Relaxed structures from a DFT study of Si on C's site near the interface of SiO2 on 4H-SiC(1-100)

They can include metastable forms and reference structures, such as a clean host or a free molecule. Learned potentials proposed many of the starting structures, and made any amorphous part.

A periodic cell (C79H4O69Si113, charge +2), relaxed in r2SCAN:
265
Lattice="12.3112 0 0 0 10.0772 0 -0.1149 0.7693 25.09" pbc="T T T"
Si 7.558 4.958 0.034
Si 4.482 5.302 0.172
C 1.429 7.225 0.204
C 4.502 7.219 0.165
H 3.008 10.078 0.184
Si 1.466 5.328 0.285
Si 10.679 4.989 0.358
O 10.829 7.4 0.409
C 6.031 4.562 1.023
Si 6.038 2.691 1.145
Si 2.994 2.823 1.123
C 9.119 4.506 1.081
C 12.248 4.571 1.119
Si 3.004 7.805 1.139
Si 5.993 7.88 1.101
Si 12.268 2.652 1.172
C 2.988 4.715 1.183
Si 0.046 7.874 1.223
Si 9.254 7.912 1.217
C 3.007 9.671 1.205
C 6.098 9.736 1.204
C 9.206 9.747 1.23
C 12.222 9.701 1.209
Si 9.166 2.656 1.255
C 1.498 2.135 2.035
C 4.498 2.141 2.019
Si 1.491 0.248 2.072
Si 7.621 0.227 2.123
Si 4.538 0.259 2.061
C 7.599 2.112 2.069
C 10.734 2.12 2.099
Si 10.726 0.247 2.151
C 6.115 7.149 2.85
Si 6.087 5.245 2.851
Si 9.162 5.246 2.917
C 9.213 7.147 2.901
C 12.263 7.144 2.917
C 3.019 7.176 2.917
Si 12.249 5.243 2.961
Si 3.018 5.288 2.951
Si 1.486 2.743 3.836
Si 4.541 2.749 3.813
Si 7.626 2.736 3.839
C 1.477 4.633 3.826
C 4.563 4.638 3.792
C 7.626 4.629 3.772
C 10.702 4.63 3.805
Si 1.501 7.788 3.847
Si 4.569 7.787 3.804
Si 7.637 7.771 3.804
C 1.477 9.675 3.834
C 4.563 9.675 3.822
Si 10.722 2.739 3.866
Si 10.734 7.774 3.857
C 7.646 9.653 3.856
C 10.722 9.655 3.875
Si 3.025 0.219 4.73
Si 6.096 0.217 4.729
C 3.016 2.116 4.706
C 6.088 2.114 4.69
C 9.175 2.112 4.72
C 12.259 2.116 4.722
Si 9.18 0.213 4.759
Si 12.264 0.219 4.757
Si 1.48 5.257 5.627
Si 4.568 5.257 5.587
Si 7.64 5.255 5.587
Si 10.715 5.256 5.614
C 7.654 7.145 5.57
C 10.729 7.144 5.606
C 1.487 7.151 5.609
C 4.574 7.152 5.574
Si 3.019 2.733 6.49
Si 6.103 2.73 6.474
Si 9.185 2.731 6.511
Si 12.255 2.734 6.509
C 3.03 4.623 6.487
C 6.102 4.618 6.455
C 9.182 4.621 6.477
C 12.246 4.623 6.497
Si 3.038 7.77 6.501
Si 6.115 7.772 6.479
Si 9.187 7.771 6.501
Si 12.261 7.771 6.523
C 3.024 9.658 6.493
C 6.111 9.658 6.487
C 9.192 9.658 6.513
C 12.261 9.657 6.513
C 4.567 2.102 7.332
C 1.476 2.104 7.368
C 7.641 2.103 7.359
C 10.727 2.112 7.404
Si 1.487 10.287 7.402
Si 4.569 10.283 7.376
Si 7.65 10.287 7.393
Si 10.73 10.291 7.42
Si 6.106 5.245 8.242
C 6.13 7.137 8.239
Si 3.036 5.244 8.292
Si 9.189 5.249 8.276
Si 12.244 5.248 8.298
C 3.043 7.138 8.273
C 9.194 7.141 8.266
C 12.256 7.139 8.293
Si 1.469 2.716 9.149
Si 4.575 2.722 9.097
Si 7.645 2.725 9.141
C 7.638 4.612 9.1
C 4.58 9.633 9.132
Si 10.733 2.731 9.207
C 1.474 4.606 9.152
C 4.591 4.611 9.165
C 10.709 4.623 9.213
Si 4.608 7.75 9.154
Si 1.497 7.762 9.171
Si 7.659 7.766 9.163
Si 10.714 7.767 9.198
C 1.484 9.648 9.169
C 7.664 9.651 9.155
C 10.739 9.655 9.189
C 3.035 2.063 9.923
C 6.092 2.084 9.968
C 9.178 2.094 10.033
Si 3.045 10.243 10.029
Si 6.113 10.278 10.016
C -0.033 2.113 10.12
Si -0.039 10.286 10.108
Si 9.199 10.289 10.069
Si 1.473 5.248 10.93
Si 7.634 5.247 10.857
C 1.506 7.138 10.941
C 4.653 7.125 10.932
C 7.669 7.145 10.939
Si 4.636 5.231 10.993
Si 10.706 5.27 11.031
C 10.7 7.163 10.996
Si 3.022 2.709 11.629
Si 6.053 2.683 11.73
Si 9.196 2.692 11.814
C 3.024 4.598 11.752
C 9.11 4.569 11.782
Si 3.1 7.708 11.787
Si -0.044 7.774 11.824
Si 6.163 7.809 11.845
C 3.062 9.578 11.804
C 6.126 9.682 11.778
Si -0.029 2.763 11.948
C 6.195 4.558 11.863
C -0.054 4.658 11.927
Si 9.165 7.826 11.884
C -0.031 9.636 11.9
C 9.208 9.703 11.854
C 4.501 2.095 12.6
C 7.589 2.118 12.646
C 1.598 2.056 12.665
C 10.721 2.093 12.735
Si 1.56 10.227 12.712
Si 4.58 10.283 12.67
Si 7.635 10.328 12.701
Si 10.75 10.296 12.817
O 8.686 4.95 13.152
O 3.28 6.933 13.236
O 12.218 7.106 13.32
Si 7.145 4.453 13.533
Si 2.987 5.342 13.466
O 6.378 7.485 13.467
O 8.972 7.556 13.511
Si 0.075 5.508 13.614
H 10.651 2.489 13.759
O 7.291 2.841 13.895
O 2.11 2.535 13.963
Si 3.756 2.775 14.14
H 4.616 9.82 14.071
O 1.556 5.259 14.199
O 1.738 9.712 14.238
O 7.6 9.702 14.211
O 4 4.402 14.335
Si 7.654 8.07 14.349
O 10.819 9.814 14.385
O 11.373 5.045 14.777
O 6.649 5.124 14.876
O 4.197 2.048 15.487
Si 1.776 8.966 15.673
O 2.813 7.711 15.752
O 7.67 7.755 15.939
O 0.256 8.464 15.941
Si 11.206 9.35 15.896
Si 11.347 4.611 16.332
O 11.064 3.016 16.407
Si 6.113 5.126 16.396
O 5.097 6.385 16.475
O 9.995 8.576 16.606
O 11.533 0.534 16.84
Si 4.01 7.502 16.837
O 2.279 10.052 16.783
Si 4.202 2.801 16.92
O 5.49 3.746 16.96
O 2.961 3.828 17.073
O 0.453 4.881 17.109
O 10.125 5.354 17.056
O 4.639 9.004 17.108
Si 8.555 8.233 17.246
O 7.422 5.205 17.294
Si 11.723 1.976 17.454
O 0.952 2.381 17.737
Si 3.595 10.118 17.739
Si 1.541 3.892 17.811
O 4.168 1.545 17.947
Si 8.823 5.426 18.002
O 7.857 9.502 18.022
O 3.298 7.07 18.24
O 8.733 7.032 18.361
O 11.031 2.105 18.912
O 8.939 4.236 19.124
O 3.223 9.551 19.223
O 1.824 4.331 19.347
Si 8.114 10.051 19.541
Si 3.452 7.979 19.567
O 7.957 1.623 19.749
O 9.68 9.641 19.744
O 4.948 7.768 20.124
O 12.043 8.215 20.113
Si 8.592 3.087 20.242
Si 11.32 2.137 20.502
O 2.326 7.501 20.609
O 7.162 9.18 20.583
Si 10.95 9.302 20.659
Si 1.223 4.341 20.834
O 0.19 3.112 21.002
Si 0.784 7.341 21.007
O 11.675 10.709 21.009
O 9.919 2.687 21.103
O 0.441 5.76 21.058
Si 6.188 7.97 21.116
O 7.697 3.954 21.316
O 6.915 6.522 21.286
O 2.435 4.14 21.934
O 10.333 8.619 21.987
Si 7.776 5.388 22.056
O 9.276 6.098 22.185
O 0.643 7.944 22.522
O 5.51 8.243 22.584
Si 9.536 7.563 22.838
O 2.941 9.019 23.087
O 8.159 8.278 23.324
Si 2.721 4.527 23.466
O 7.347 5.108 23.614
Si 1.42 8.85 23.595
Si 4.468 8.917 23.599
O 4.056 5.456 23.75
O 0.75 10.342 23.686
O 4.984 10.471 23.725
O 10.471 0.796 23.915
O 7.628 0.856 23.938
O 1.426 5.453 23.884
H 11.65 7.222 23.859
C 10.657 7.187 24.311
Si 6.13 1.133 24.58
Si 11.962 1.065 24.562
Si 9.062 1.216 24.618
O 2.819 3.298 24.569
O 5.922 2.74 24.746
O 12.151 2.689 24.763
O 9.099 2.837 24.815
Si 7.616 7.946 24.85

A periodic cell (C79H4O69Si113, charge +2), relaxed in r2SCAN:
265
Lattice="12.3112 0 0 0 10.0772 0 -0.1149 0.7693 25.09" pbc="T T T"
Si 7.562 4.871 0.059
Si 10.601 4.872 0.125
Si 4.484 5.274 0.168
C 1.447 7.217 0.22
C 4.596 7.199 0.154
H 3.022 10.071 0.178
Si 1.434 5.316 0.276
O 10.796 7.64 0.419
C 6.02 4.547 1.026
Si 12.263 2.701 1.144
Si 2.99 2.819 1.118
C 9.083 4.467 1.129
C 12.205 4.62 1.091
Si 3.023 7.798 1.142
Si 6.034 2.67 1.159
C 2.984 4.712 1.175
Si 6.013 7.848 1.182
Si 0.052 7.885 1.223
C 3.02 9.663 1.199
C 6.139 9.684 1.191
C 12.239 9.717 1.217
C 9.194 9.809 1.249
Si 9.137 2.655 1.28
Si 9.308 8.021 1.287
C 1.492 2.15 2.027
C 4.498 2.119 2.019
Si 4.543 0.237 2.06
Si 7.621 0.237 2.149
Si 1.496 0.263 2.068
C 7.573 2.097 2.098
C 10.736 2.136 2.091
Si 10.75 0.277 2.157
Si 6.085 5.219 2.867
Si 9.152 5.223 2.877
Si 12.232 5.247 2.909
Si 3.01 5.279 2.945
C 6.123 7.128 2.877
C 9.202 7.146 2.89
C 3.029 7.171 2.916
C 12.26 7.154 2.913
Si 4.538 2.737 3.819
Si 1.481 2.752 3.827
C 1.463 4.641 3.814
C 4.556 4.627 3.792
C 7.623 4.63 3.786
C 10.695 4.64 3.796
Si 1.498 7.79 3.84
Si 4.56 7.782 3.82
Si 7.646 7.766 3.826
C 1.483 9.678 3.83
C 4.57 9.667 3.822
Si 7.62 2.738 3.855
Si 10.721 2.753 3.858
Si 10.743 7.778 3.856
C 7.646 9.645 3.869
C 10.723 9.661 3.873
Si 3.023 0.22 4.729
Si 6.098 0.215 4.74
C 3.011 2.115 4.704
C 6.083 2.109 4.702
C 9.176 2.114 4.72
C 12.257 2.121 4.717
Si 9.184 0.217 4.764
Si 12.268 0.225 4.755
Si 4.565 5.248 5.59
Si 7.638 5.25 5.593
Si 1.473 5.256 5.614
Si 10.711 5.255 5.6
C 4.576 7.146 5.58
C 7.657 7.141 5.581
C 10.725 7.146 5.603
C 1.486 7.152 5.603
Si 3.015 2.732 6.489
Si 6.099 2.729 6.482
Si 9.186 2.732 6.512
Si 12.253 2.737 6.505
C 3.023 4.623 6.483
C 6.099 4.616 6.46
C 9.182 4.62 6.478
C 12.242 4.625 6.492
Si 3.034 7.769 6.501
Si 6.116 7.769 6.487
Si 9.189 7.771 6.507
Si 12.261 7.772 6.518
C 3.025 9.656 6.491
C 6.11 9.655 6.494
C 9.193 9.658 6.515
C 12.262 9.658 6.51
C 4.562 2.101 7.335
C 1.473 2.104 7.367
C 7.641 2.103 7.361
C 10.727 2.113 7.404
Si 1.486 10.288 7.401
Si 4.568 10.283 7.379
Si 7.651 10.287 7.396
Si 10.731 10.292 7.421
Si 6.104 5.243 8.245
C 6.13 7.135 8.243
Si 3.033 5.242 8.289
Si 9.189 5.248 8.276
Si 12.242 5.247 8.293
C 3.043 7.137 8.272
C 9.194 7.141 8.269
C 12.255 7.14 8.289
Si 1.467 2.716 9.148
Si 4.573 2.722 9.099
Si 7.645 2.725 9.143
C 1.471 4.606 9.149
C 7.638 4.612 9.101
C 4.579 9.633 9.133
Si 10.732 2.732 9.207
C 4.588 4.611 9.166
C 10.709 4.623 9.213
Si 4.607 7.749 9.155
Si 1.496 7.762 9.169
Si 7.659 7.765 9.166
Si 10.714 7.767 9.199
C 1.484 9.647 9.167
C 7.663 9.65 9.157
C 10.739 9.656 9.188
C 3.033 2.062 9.923
C 6.091 2.084 9.969
C 9.178 2.095 10.034
Si 3.044 10.242 10.029
Si 6.113 10.277 10.017
C -0.034 2.113 10.12
Si -0.039 10.286 10.107
Si 9.2 10.289 10.07
Si 1.472 5.247 10.928
Si 7.633 5.246 10.859
C 1.505 7.138 10.938
C 4.653 7.124 10.933
C 7.669 7.144 10.942
Si 4.634 5.231 10.993
Si 10.706 5.27 11.032
C 10.7 7.163 10.997
Si 3.021 2.709 11.628
Si 6.052 2.684 11.731
Si 9.196 2.693 11.816
C 3.022 4.597 11.75
C 9.109 4.57 11.784
Si 3.099 7.707 11.785
Si -0.043 7.774 11.823
Si 6.163 7.808 11.848
C 3.062 9.578 11.803
C 6.126 9.681 11.779
Si -0.029 2.763 11.948
C 6.193 4.558 11.865
C -0.054 4.657 11.926
Si 9.165 7.826 11.886
C -0.03 9.636 11.898
C 9.208 9.703 11.854
C 4.5 2.095 12.597
C 7.589 2.119 12.647
C 1.598 2.056 12.666
C 10.721 2.092 12.736
Si 1.56 10.228 12.71
Si 4.579 10.282 12.669
Si 7.635 10.329 12.702
Si 10.751 10.295 12.815
O 8.683 4.951 13.154
O 3.279 6.931 13.233
O 12.22 7.105 13.319
Si 7.142 4.455 13.536
Si 2.987 5.34 13.464
O 6.38 7.487 13.471
O 8.973 7.558 13.513
Si 0.076 5.507 13.613
H 10.652 2.487 13.76
O 7.289 2.841 13.895
O 2.111 2.533 13.963
Si 3.758 2.772 14.139
H 4.614 9.82 14.071
O 1.557 5.257 14.198
O 1.739 9.715 14.236
O 7.601 9.704 14.212
O 4.001 4.401 14.333
Si 7.656 8.072 14.353
O 10.821 9.806 14.38
O 11.375 5.041 14.775
O 6.645 5.124 14.882
O 4.208 2.042 15.481
O 2.825 7.712 15.734
Si 1.783 8.964 15.666
O 7.677 7.763 15.944
O 0.265 8.455 15.933
Si 11.216 9.342 15.889
Si 11.352 4.608 16.331
O 11.068 3.013 16.405
Si 6.112 5.121 16.404
O 5.09 6.375 16.496
O 10.012 8.566 16.605
O 11.548 0.53 16.825
Si 3.999 7.494 16.841
O 2.281 10.047 16.78
Si 4.206 2.792 16.916
O 5.493 3.737 16.965
O 10.127 5.352 17.049
O 2.96 3.816 17.053
O 0.456 4.877 17.109
O 4.636 8.992 17.122
Si 8.572 8.233 17.248
O 7.423 5.202 17.298
Si 11.727 1.969 17.448
O 0.952 2.381 17.745
Si 3.592 10.111 17.744
Si 1.549 3.89 17.807
O 4.169 1.537 17.945
Si 8.828 5.423 17.999
O 7.902 9.515 18.03
O 3.244 7.073 18.226
O 8.74 7.029 18.361
O 11.024 2.079 18.903
O 8.953 4.23 19.117
O 3.21 9.547 19.227
O 1.856 4.331 19.337
Si 3.424 7.969 19.56
Si 8.115 10.049 19.56
O 7.973 1.623 19.768
O 9.659 9.604 19.84
O 4.934 7.732 20.068
Si 8.617 3.091 20.248
O 12.018 8.187 20.165
Si 11.34 2.132 20.488
O 2.312 7.51 20.627
O 7.118 9.18 20.556
Si 10.966 9.304 20.714
Si 1.25 4.327 20.823
O 0.223 3.095 20.97
Si 0.775 7.315 21.046
O 11.707 10.71 21
O 9.948 2.688 21.1
O 0.454 5.732 21.051
Si 6.158 7.954 21.077
O 7.744 3.975 21.326
O 6.892 6.51 21.258
O 2.456 4.125 21.928
Si 7.788 5.42 22.047
O 10.415 8.691 22.114
O 9.262 6.189 22.184
O 5.442 8.226 22.521
O 0.627 7.882 22.569
Si 9.512 7.646 22.853
O 2.925 9.006 23.134
O 8.037 8.314 23.208
Si 2.728 4.518 23.462
O 7.341 5.123 23.604
Si 1.393 8.82 23.615
Si 4.469 8.909 23.58
O 4.07 5.443 23.744
O 0.726 10.316 23.686
O 4.998 10.455 23.715
O 7.641 0.847 23.927
O 10.466 0.837 23.93
O 1.444 5.447 23.874
H 10.571 4.83 23.991
Si 6.148 1.111 24.567
Si 11.968 1.075 24.567
Si 9.058 1.248 24.619
O 2.833 3.288 24.566
C 9.989 7.369 24.679
O 5.928 2.711 24.763
O 12.177 2.692 24.757
O 9.037 2.851 24.833
Si 7.879 7.833 24.771

A periodic cell (C79H4O69Si113, charge +1, net moment 1 μB), relaxed in r2SCAN:
265
Lattice="12.3112 0 0 0 10.0772 0 -0.1149 0.7693 25.09" pbc="T T T"
Si 7.607 4.928 0.072
Si 4.496 5.281 0.184
C 1.443 7.192 0.207
C 4.536 7.205 0.165
H 3.001 10.053 0.185
Si 1.45 5.299 0.298
C 10.721 7.01 0.304
Si 10.713 5.11 0.35
C 6.044 4.553 1.036
Si 2.99 2.803 1.125
C 9.132 4.513 1.141
Si 2.989 7.782 1.136
Si 6.046 2.681 1.164
Si 12.271 2.661 1.163
C 12.277 4.548 1.172
C 3.001 4.694 1.187
Si 12.264 7.779 1.186
Si 5.984 7.888 1.151
C 3.005 9.647 1.207
C 12.202 9.649 1.196
C 6.1 9.728 1.213
C 9.186 9.723 1.223
Si 9.172 2.679 1.257
Si 9.297 7.876 1.257
C 1.498 2.101 2.035
C 4.499 2.125 2.027
Si 1.466 0.212 2.055
Si 4.527 0.245 2.066
Si 7.628 0.221 2.128
Si 10.724 0.225 2.134
C 7.602 2.101 2.083
C 10.735 2.099 2.096
Si 6.091 5.225 2.865
Si 9.153 5.218 2.912
C 6.112 7.134 2.87
C 9.19 7.125 2.939
C 12.256 7.115 2.937
C 3.018 7.155 2.92
Si 12.259 5.212 2.952
Si 3.015 5.265 2.953
Si 1.486 2.722 3.828
Si 4.538 2.732 3.819
Si 7.625 2.724 3.846
C 1.485 4.611 3.845
C 4.563 4.622 3.802
C 7.619 4.615 3.801
C 10.701 4.61 3.818
Si 1.484 7.764 3.838
Si 4.557 7.771 3.812
Si 7.638 7.757 3.825
C 1.47 9.651 3.832
C 4.559 9.657 3.827
Si 10.721 2.724 3.857
Si 10.735 7.75 3.86
C 7.642 9.639 3.865
C 10.715 9.636 3.872
Si 3.015 0.202 4.725
Si 6.093 0.204 4.731
Si 12.258 0.201 4.748
C 3.014 2.097 4.712
C 6.084 2.098 4.7
C 9.175 2.096 4.726
C 12.258 2.097 4.724
Si 9.18 0.199 4.756
Si 1.482 5.238 5.627
Si 4.567 5.24 5.592
Si 7.636 5.239 5.596
Si 10.714 5.237 5.608
C 1.486 7.133 5.613
C 4.572 7.136 5.584
C 7.647 7.131 5.591
C 10.725 7.128 5.618
Si 3.017 2.718 6.49
Si 6.1 2.716 6.476
Si 9.186 2.718 6.509
Si 12.254 2.719 6.503
C 3.031 4.608 6.498
C 6.098 4.604 6.469
C 9.181 4.607 6.487
C 12.246 4.608 6.504
Si 3.033 7.754 6.5
Si 6.112 7.758 6.486
Si 9.186 7.756 6.506
Si 12.26 7.755 6.52
C 3.021 9.643 6.495
C 6.107 9.644 6.494
C 9.191 9.643 6.517
C 12.259 9.642 6.513
C 4.565 2.088 7.338
C 1.474 2.091 7.372
C 7.641 2.09 7.364
C 10.727 2.099 7.407
Si 1.484 10.274 7.398
Si 4.566 10.27 7.374
Si 7.649 10.274 7.391
Si 10.729 10.277 7.417
Si 6.104 5.232 8.246
C 6.127 7.125 8.25
Si 3.037 5.231 8.293
Si 9.19 5.237 8.275
Si 12.244 5.234 8.295
C 3.043 7.126 8.278
C 9.194 7.13 8.275
C 12.257 7.127 8.297
Si 1.469 2.706 9.146
Si 4.575 2.711 9.097
Si 7.645 2.714 9.139
C 7.638 4.601 9.105
C 4.579 9.623 9.136
Si 10.733 2.721 9.204
C 1.474 4.596 9.156
C 4.591 4.6 9.174
C 10.711 4.612 9.217
Si 4.605 7.739 9.156
Si 1.497 7.751 9.169
Si 7.659 7.755 9.165
Si 10.715 7.756 9.198
C 1.484 9.637 9.171
C 7.663 9.64 9.158
C 10.74 9.645 9.191
C 3.034 2.053 9.926
C 6.092 2.075 9.97
C 9.179 2.084 10.033
Si 3.043 10.233 10.027
Si 6.113 10.268 10.013
C -0.032 2.104 10.123
Si -0.039 10.278 10.105
Si 9.2 10.279 10.066
Si 1.475 5.24 10.928
Si 7.636 5.238 10.857
C 1.508 7.131 10.942
C 4.653 7.116 10.938
C 7.67 7.136 10.945
Si 4.637 5.222 10.994
Si 10.709 5.262 11.029
C 10.702 7.155 11.002
Si 3.023 2.701 11.627
Si 6.055 2.676 11.727
Si 9.198 2.685 11.81
C 3.024 4.59 11.754
C 9.113 4.562 11.781
Si 3.1 7.701 11.789
Si -0.04 7.77 11.821
Si 6.163 7.801 11.845
C 3.062 9.571 11.807
C 6.127 9.674 11.778
Si -0.027 2.757 11.947
C 6.198 4.55 11.867
C -0.051 4.653 11.929
Si 9.167 7.818 11.886
C -0.028 9.631 11.9
C 9.21 9.695 11.855
C 4.504 2.088 12.597
C 7.592 2.112 12.645
C 1.601 2.049 12.669
C 10.722 2.09 12.733
Si 1.562 10.22 12.714
Si 4.581 10.276 12.668
Si 7.637 10.322 12.697
Si 10.753 10.293 12.812
O 8.693 4.94 13.152
O 3.278 6.929 13.242
O 12.235 7.109 13.321
Si 7.152 4.445 13.531
Si 2.99 5.335 13.464
O 6.376 7.482 13.47
O 8.971 7.552 13.514
Si 0.083 5.509 13.609
H 10.651 2.482 13.757
O 7.296 2.833 13.896
O 2.117 2.527 13.967
Si 3.764 2.771 14.135
H 4.617 9.818 14.072
O 1.56 5.248 14.201
O 1.737 9.706 14.242
O 7.601 9.7 14.209
O 4.009 4.399 14.33
Si 7.652 8.069 14.348
O 10.827 9.826 14.384
O 11.376 5.071 14.774
O 6.67 5.122 14.878
O 4.218 2.054 15.482
Si 1.774 8.971 15.683
O 2.803 7.709 15.77
O 7.661 7.761 15.938
Si 11.2 9.373 15.9
O 0.249 8.485 15.958
Si 11.355 4.637 16.328
O 11.072 3.041 16.376
Si 6.128 5.141 16.394
O 5.104 6.396 16.449
O 9.976 8.608 16.592
O 11.519 0.559 16.846
Si 4.025 7.514 16.832
O 2.285 10.06 16.785
Si 4.217 2.819 16.909
O 5.508 3.758 16.957
O 2.98 3.854 17.046
O 10.133 5.388 17.043
O 0.461 4.895 17.11
O 4.65 9.023 17.076
Si 8.539 8.266 17.241
O 7.428 5.234 17.302
Si 11.739 2.011 17.429
O 0.983 2.388 17.667
Si 3.612 10.132 17.727
Si 1.562 3.9 17.792
O 4.177 1.563 17.936
Si 8.836 5.462 17.999
O 7.811 9.532 17.997
O 3.355 7.084 18.253
O 8.738 7.069 18.355
O 11.08 2.214 18.887
O 8.973 4.272 19.11
O 3.267 9.568 19.215
O 1.861 4.302 19.33
O 9.756 9.769 19.521
Si 8.154 10.111 19.496
Si 3.505 8.001 19.578
O 7.98 1.682 19.739
O 12.087 8.24 20.033
O 5.014 7.815 20.118
Si 8.636 3.14 20.25
Si 11.363 2.175 20.48
Si 10.975 9.349 20.495
O 2.365 7.529 20.602
O 7.244 9.226 20.574
Si 1.263 4.36 20.824
O 11.723 0.65 20.91
O 0.229 3.135 21.009
O 0.482 5.782 20.982
Si 0.806 7.37 20.971
O 9.96 2.703 21.089
Si 6.249 8.027 21.124
O 7.798 4.049 21.33
O 6.987 6.59 21.323
O 10.159 8.691 21.697
O 2.471 4.165 21.924
Si 7.867 5.47 22.11
O 9.334 6.228 22.292
O 0.62 7.955 22.468
O 5.535 8.308 22.573
Si 9.617 7.745 22.814
O 2.924 8.976 23.107
O 8.202 8.332 23.398
Si 2.733 4.525 23.474
O 7.39 5.114 23.633
Si 1.377 8.805 23.599
Si 4.457 8.921 23.602
O 0.739 10.316 23.682
O 4.951 10.482 23.747
O 4.076 5.448 23.756
O 10.455 0.834 23.894
O 7.609 0.864 23.936
O 1.439 5.434 23.887
H 10.658 5.444 24.039
O 10.7 8.061 24.011
Si 11.95 1.042 24.561
Si 6.12 1.133 24.586
Si 9.051 1.218 24.619
O 2.838 3.285 24.566
O 5.914 2.737 24.761
O 12.17 2.661 24.771
O 9.067 2.833 24.829
Si 7.595 7.916 24.856
